Computed values

compound & space group & system & functional & remark & result & lab value \\
\hline
GeSi₂S₆ & C2/c, monoclinic & - & HSE06 hybrid DFT & - & theoretical minimum direct energy gap 2.80 eV & - \\
V₄GaN₂ & Cmcm, orthorhombic & - & r2SCAN meta-GGA & - & largest atom-resolved magnetic moment 0.98 μ_B; μ_0M_s 0.00 T; modulus of the electron spin polarization P(EF) 0.00 %; energy change from FM to the most stable non-FM ordering -9 meV per magnetic atom & - \\
CaFeO₂ & P4̄2₁m, tetragonal & - & HSE06 hybrid DFT & - & theoretical minimum direct energy gap 2.91 eV; theoretical density 4.14 g/cm3; signed distance to the hull of all other phases (positive above) 4 meV atom⁻¹ & - \\
BYF & C2/m, monoclinic & (130)-oriented surface & r2SCAN meta-GGA & - & surface energy 0.64 J/m² & - \\
Bi₂SnSe₄ & R3̄m, rhombohedral & - & r2SCAN meta-GGA & - & theoretical density 6.87 g/cm3; signed distance to the hull of all other phases (positive above) 12 meV atom⁻¹; energy of cohesion 2.99 eV/atom & - \\
Cu₂CdGeTe₄ & I4̄2m, tetragonal & (001)-oriented surface & r2SCAN meta-GGA & on (001), next to Cu & dissociation barrier of adsorbed NH₃ (r2SCAN) 2.26 eV; r2SCAN activation energy for NH₃ dissociation from the gas phase 1.67 eV; E_ads(dissociated NH₃, adjacent fragments, r2SCAN) 1.62 eV; NH₃ dissociation TS energy (r2SCAN) 1.665 eV & - \\
Bi3GaO6 & Cmc21 & - & HSE06 hybrid DFT & - & theoretical energy band gap 3.61 eV & - \\
post-perovskite magnesium metagermanate & Cmcm, orthorhombic & - & an optimally tuned hybrid (PBE-based) & - & tuned fraction of short-range exact exchange 27.2 %; spread Ω of the Wannier function used in the optimal tuning 0.85 Å² & - \\
tetragonal BaO2 & I4/mmm & - & r2SCAN+rVV10 & - & shear modulus G 42 GPa; modulus of elasticity in tension 107 GPa & - \\
magnesium orthovanadate & Cmce, orthorhombic & - & an optimally tuned hybrid & - & theoretical energy band gap 5.82 eV & optical gap = 3.85 eV (fundamental absorption boundary, optical absorption) \\
C5A3 (pentacalcium trialuminate) & - & - & the study of doping limits (r2SCAN, against HSE06's band edges) & - & n-type pinning energy below the CBM 0.44 eV; p-type doping limit relative to the valence band maximum 1.14 eV & - \\
RuRh & P-3m1 & - & r2SCAN meta-GGA & - & ΔEf -0.01 eV/atom & - \\
Ca₇AgV₈O₁₆ & C2, monoclinic & - & r2SCAN meta-GGA & - & theoretical density 4.78 g/cm3; signed distance to the hull of all other phases (positive above) 112 meV atom⁻¹; energy of cohesion 5.71 eV/atom & - \\
MnMo₃Sb₄O₄F₃₆ & P1, triclinic & - & r2SCAN+U+rVV10 & the magnetic order is undecided & largest atom-resolved magnetic moment 1.37 μ_B; μ_0M_s 0.02 T; energy change from FM to the most stable non-FM ordering 0.0 meV per magnetic atom & - \\
BaSeO4 & Pnma & gap: HSE06, wavelength: 589, thickness: 500 & r2SCAN+rVV10 with independent particles and HSE06's gap, at 589 nm & - & refractive index at 589 nm (for photon energies below the direct gap) 1.77; birefringence at 589 nm (if below the direct band gap) 0.037 & - \\
BaSrMgWO6 & F-43m & (110) surface & GGA-PBEsol & - & surface energy 1.09 J/m² & - \\